Calculated properties

crystal; system; theory; remark; result
polar Pca2₁ HfO2 containing Mg on 3.12% of cation sites together with compensating O-site vacancies on 1.56% of O sites; biaxially strained (-3%) (001) film, single Hf31MgO63 SQS, coherent polarization reversal, O-crossing path through Pbcm (cation planes traversed); HSE06 on r2SCAN+rVV10 geometries; not checked against measurements; switching barrier 125.0 meV per formula unit
wz-Al0.75Sc0.25N with Hf and compensating vacancies on 6.25% and 2.08% of the cation lattice sites, respectively; σ = 0, Al32Sc12Hf3N48 SQS (one configuration), homogeneous P reversal, wurtzite → h-BN-like → inverted wurtzite; r²SCAN; not checked against measurements; "switching barrier 93.2 meV per formula unit; energy of the reversed state relative to the start, with the dopants left in place 9.0 meV per formula unit; spontaneous polarization (half the charge switched along c) 102.7 μC/cm²"